Computed values

Q: What does r²SCAN+rVV10 give for an unsupported 5-cation-layer HfO₂ (101) slab cleaved from the tetragonal P42/nmc phase (indexed on a 3.6 × 3.6 × 5.2 Å cell, with 3 NH3 taken up on each face per 45 Å² cell) (remark: not checked against measurements; it may have no barrier to the lower form; only metastable)?
A: The surface excess stress parallel to the cell edge of length 7.13 Å (positive values indicate tension) is 0.09 N/m, the surface stress perpendicular to the 7.13 Å cell edge (tensile positive) is -1.78 N/m and the magnitude of the surface shear stress along the 7.13 Å cell edge is 1.19 N/m.